First-principles data

the loss of one F atom from adsorbed CF3C(O)CC(O)CF2O to the Cu(111) surface, leaving CF3C(O)CC(O)CFO* and F* was studied in rev-vdW-DF2, where its C-F distance in the transition state (breaking bond) equals 1.66 Å, its magnitude of the transition state's imaginary frequency (rigid slab) equals 124 cm-1, its net Bader charge on the adsorbate in the transition state equals -1.81 e and its zero-point correction to the forward barrier equals -0.04 eV.

the reaction RhCp(CO)2* → Rh(cyclo[CCHCHCHCH])(CO)2* + H* on Si-terminated MnP-type RhSi(011) (axes b < a < c) was studied in r2SCAN+rVV10//rev-vdW-DF2 (remark: the same calculation in rev-vdW-DF2 missed its lab check), where its activation barrier from the adsorbed reactant equals 1.50 eV and its energy of the transition state relative to the gas-phase reactant equals -0.72 eV.

gaseous InCl2(NH3)⁻ (singlet, anion of: amminedichloroindium) was studied in ωB97X-D3(BJ), where its zero-point energy equals 1.052 eV, its lowest harmonic wavenumber equals 78 cm-1 and its highest harmonic wavenumber equals 3651 cm-1.

the loss of one H atom from adsorbed CH3CC to the Mo(110) surface, leaving CH2CC* and H* was studied in r2SCAN+rVV10//rev-vdW-DF2 (remark: the same calculation in rev-vdW-DF2 missed its lab check), where its activation barrier from the adsorbed reactant equals 0.73 eV.

A Zn atom (bonded to 4 O at 1.92 to 2.23 Å) in indium zinc oxide (amorphous, 1 In per 5 Zn) (quenched structure 2, no defects) was studied in DFT-r2SCAN (remark: such values missed their lab check; a learned potential made the glass), where its quadrupole coupling C_Q of ⁶⁷Zn equals 22.5 MHz and its field-gradient asymmetry η equals 0.86.

Within DFT-PBEsol, the band of the Si-H stretch of SiH bonded to three Si (2 modes per cell) at the reacting site after the step Si2H6(g) → SiH3* + SiH3* (at two bonded surface atoms (bare Ge and bare Ge)) on otherwise H-passivated (110) surface of Si (1.3 nm² surface cell) (remark: the product may have lower forms) is found to have a mean length of the stretching bonds of 1.508 Å.

Within transition-state theory on ωB97M-V//r2SCAN+rVV10, MoOCl4 adsorbed on amorphous SiO2 with 4.1 Si-CH3 per nm² (1.45 nm² cell) (remark: not checked against measurements; one patch of a glass that a learned potential made; the slab may have a lower form) is found to have a Arrhenius activation energy of molecular desorption (250 °C) of 0.55 eV, a log10 of the rate constant of molecular desorption in s⁻¹ (150 °C) of 10.2, a log10 of the rate constant of molecular desorption in s⁻¹ (250 °C) of 11.5, a log10 of the rate constant of molecular desorption in s⁻¹ (350 °C) of 12.4 and a log10 of the rate constant of molecular desorption in s⁻¹ (450 °C) of 12.9.

Within PBE0-D3(BJ)//ωB97X-D3(BJ), gaseous ZnClI (name: chloroiodozinc) (remark: not checked against measurements; probably a little low, as the bonds to iodine come out too short) is found to have a vertical electron affinity of 0.41 eV and an anion vertical detachment energy of 2.35 eV.

Within transition-state theory on RPBE//r2SCAN+rVV10, the reaction H* + H* → H2(g) (recombinative desorption) at neighbouring atoms of two dimers in one row (Si-H and Sn-H) on Si(001)-(2×1), bare except at the reaction site (2.36 nm² supercell) (remark: r2SCAN+rVV10 missed its lab check on barriers; a state with two lone dangling bonds may have a lower, spin-polarized form) is found to have a log10 of the rate constant of crossing the barrier in s⁻¹ (400 °C) of 4.8, a log10 of the rate constant of crossing the barrier in s⁻¹ (600 °C) of 6.8, a log10 of the rate constant of crossing the barrier in s⁻¹ (800 °C) of 8.0 and a log10 of the rate constant of crossing the barrier in s⁻¹ (1000 °C) of 8.8.

Within rev-vdW-DF2, the reaction Ir(cod)(Cp)* + O* → Ir(cyclo[CCH2CH2CHCHCH2CH2CH])(Cp)* + OH* on Ir(111) (cod: 1,5-cyclooctadiene) (remark: this method missed its lab check; a lower path, on which other bonds change too, may exist) is found to have an activation barrier from the separately adsorbed reactants of 0.73 eV.

the activated complex in the gas-phase conversion of MoCl5 and Si(OH)(CH3)(OSiH3)2 into Mo(OSi(CH3)(OSiH3)2)Cl4 and HCl (doublet path; second reactant: a molecular model of a silanol beside a methyl; surface modeled: a low-k organosilicate) was studied in ωB97X-D3(BJ), where its Mo-Cl distance (breaking bond) equals 2.62 Å, its Mo-Cl Mayer bond order (breaking bond) equals 0.58, its H-O distance (breaking bond) equals 1.28 Å, its H-O Mayer bond order (breaking bond) equals 0.31, its Mo-O distance (forming bond) equals 1.95 Å and its Mo-O Mayer bond order (forming bond) equals 0.69.

An O atom (bonded to 2 Hf at 1.98 to 1.99 Å with an angle of 128°; 2.5 Å into the amorphous HfO2 from the interface) in a stack of HfO2 on Si(001) was studied in HSE06 ΔSCF (remark: atoms' shifts narrowly missed their lab check; one small model of the interface), where its core-level O 1s binding-energy shift (relative to the mean line inside the amorphous HfO2) equals -0.43 eV.

Within DFT-r2SCAN, an O atom (bonded to 1 In, 1 Ga and 1 Zn; 3.92 Å from the defect) at an O vacancy (charge 0; the missing O was bonded to 2 Ga and 1 Zn; nearest metals Ga at 1.4 Å, Zn at 1.4 Å, Ga at 2.1 Å, Zn at 3.5 Å and Zn at 3.6 Å) in amorphous InGaZnO4 (cooled at 3 K/ps) (remark: not checked against measurements; a learned potential made the glass; with the core hole its sign may differ) is found to have an initial-state O 1s binding-energy shift (relative to its element's mean in the defect-free film) of -0.15 eV and an initial-state O 1s binding-energy shift (relative to the same atom without the defect) of -0.19 eV.

w-AlN with 6.25% Zr and 2.08% compensating vacancies on the cation sublattice ((0001) film, biaxial strain ε = +2%, one Al44Zr3N48 quasirandom cell, no domain walls) was studied in r2SCAN+rVV10 (remark: not checked against measurements), where its elastic constant C11 equals 338 GPa, its elastic constant C12 equals 118 GPa, its elastic constant C13 equals 110 GPa, its elastic constant C33 equals 266 GPa and its elastic constant C44 equals 122 GPa.

Within scalar-relativistic r2SCAN, the B–Mo pair (neutral atoms, isolated) (ΔE = E_pair − ΣE_atom, lowest electronic state identified) (remark: not checked against measurements) is found to have an interaction energy (0.125 Å apart) of 9730.7 eV, an interaction energy (0.15 Å apart) of 7029.3 eV, an interaction energy (0.2 Å apart) of 4114.2 eV, an interaction energy (0.25 Å apart) of 2669.4 eV, an interaction energy (0.3 Å apart) of 1794.4 eV and an interaction energy (0.35 Å apart) of 1230.0 eV.

Within r2SCAN+rVV10//rev-vdW-DF2, loss of one H atom from adsorbed CH3NCH2 to the surface, forming CH3NCH* and H*, on Al-terminated Al3Ti(110) (remark: the same calculation in rev-vdW-DF2 missed its lab check) is found to have an activation barrier from the adsorbed reactant of 0.53 eV and an energy of the transition state relative to the gas-phase reactant of -0.89 eV.

The reaction HBr(g) → Br(surface) + 1/2 H2(g) on initially clean NiSi(010) (Pnma setting, b the shortest axis) after adsorption of 0.9 Br/nm² (1.13 nm² supercell) was studied in RPBE//r2SCAN+rVV10 (remark: not checked against measurements; the starting surface has a lower form), where its mean reaction energy (from zero up to this coverage) equals -1.21 eV.

Within DFT-HSE06, calcium- and niobium-codoped wurtzite GaN, with 33.3% and 16.7% of cation sites occupied, respectively (0 GPa, Ga24Ca16Nb8N48 quasirandom supercell, single configuration, one polar domain) (remark: the same calculation in r2SCAN+rVV10 missed its lab check; functionals disagree widely) is found to have a piezoelectric constant d33,f of a clamped film (along c) of 1.11 pm/V.

Within HSE06 on r2SCAN+rVV10 geometries, wurtzite AlN doped with 16.7% La on the cation sites ((0001) film biaxially strained by -1%, one Al40La8N48 SQS, P reversal in 48 f.u., lowest path found, path unconstrained) (remark: not checked against measurements) is found to have a switching barrier of 46.0 meV per formula unit.

The ligand transfer F* + SiCl4 → Cl* + SiFCl3, which hands Cl to a top Al atom (originally bonded to 3 O and 3 F) on fluorinated α-Al2O3(0001), θ(F) = 15.3 nm⁻² (1.37 nm² supercell) was studied in rev-vdW-DF2//r2SCAN+rVV10 (remark: not checked against measurements), where its adsorption energy before reaction (negative if bound) equals -0.27 eV and its reaction energy (from the separated reactants to the separated products, in the surface's lowest form found) equals 0.62 eV.

Within RPBE on r2SCAN geometries, an extra Mg atom in amorphous Ru50Ta50 (relaxed from the largest voids, mean over sites) (remark: not checked against measurements; a learned potential made the glass; other atoms move most in some hops) is found to have a solution energy at the easiest hop's saddle (against bulk Mg) of 2.38 eV.

hexagonal SrAlGe (space group P-6m2) (r2SCAN-optimized geometry) was studied in PBEsol + Boltzmann transport with a constant mean free path (remark: the same calculation in r2SCAN missed its lab check; the lattice has imaginary phonons at 295 K in one or more functionals; the mean Hall coefficient's sign depends on the scattering that is assumed), where its apparent carrier density from the size of the mean Hall coefficient at 295 K equals 5.37 ×10²² cm⁻³ and its Hall mobility at 295 K per nm of mean free path equals 0.626 cm²/(V s).

Within PBE0-D3(BJ)//ωB97X-D3(BJ), the electron-attachment-induced cleavage of vapor-phase SnCl(OH)2 into neutral Sn(OH)2 and the atomic chlorine anion (remark: not checked against measurements) is found to have a thermochemical threshold energy at 0 K of -1.60 eV.

Within r2SCAN-D4//ωB97X-D3(BJ), gaseous TiCpBr2 (name: dibromo(cyclopentadienyl)titanium) (remark: not checked against measurements) is found to have a vertical ionization energy of 7.49 eV, an adiabatic ionization energy of 7.44 eV, a vertical electron affinity of 1.24 eV, an adiabatic electron affinity of 1.54 eV and an anion vertical detachment energy of 1.77 eV.